First-principles data

formula, space group, system, theory, remark, formation energy [eV]
Hf4NbC2N3, Cm, "neutral Hf-site vacancy (site 2 of 4), 30-atom cell, from the pure elements", DFT (PBEsol), -, 4.27
Pt2Pd7, P-62m, "neutral Pt-on-Pd antisite defect (11-fold site), 27-atom cell, Pd-rich", DFT (PBEsol), -, -0.32
TiMo7, P4/mmm, "neutral Mo-site vacancy (site 4 of 4), 32-atom cell, Ti-rich", SG4, doubtful: it includes the strain energy of another functional's geometry, 3.76
Mo2Al, P-3m1, "neutral Al-site vacancy, 27-atom cell, Al-rich", OFR2, doubtful: it includes the strain energy of another functional's geometry, 2.78